According to HSE06, Ta incorporated on the Hf sublattice (Ta_Hf) in HfO₂ (Pca2₁) (charge -1, spin 1, about C1 symmetry, nucleus: O with 2 Hf at 2.08 Å and 1 Ta at 2.12 Å, 2.12 Å from the atom with the most spin) (remark: the electron may be partly the host's own) has a ¹⁷O isotropic hyperfine coupling constant of 3.96 MHz, a ¹⁷O anisotropic hfi parameter (A∥ − a)/2 of 1.21 MHz, a ¹⁷O quadrupolar coupling constant CQ of 2.05 MHz, a η_EFG of 0.44, a local spin population from Voronoi analysis of 0.068 electrons and an integrated s spin density inside the atomic PAW sphere of -0.001 electrons.
At the LAK on r2SCAN geometries level, an O atom (bonded to 3 Ga; 2.50 Å from the defect) at an O vacancy with one H 2.0 Å away (charge -1; as H on metal; the missing O was bonded to 3 Ga; the metals nearest to the vacant site are Ga at 1.2 Å, Ga at 1.5 Å, Ga at 2.9 Å, Ga at 3.3 Å and Ga at 3.5 Å) in a-Ga-Zn-O (cation ratio Ga:Zn = 5:1) (remark: such values missed their lab check; a learned potential made the glass; metals trap two of the electrons; includes a lasting rearrangement of the glass; the sign means little, as η is near 1) shows an oxygen-17 quadrupolar coupling C_Q of -4.83 MHz.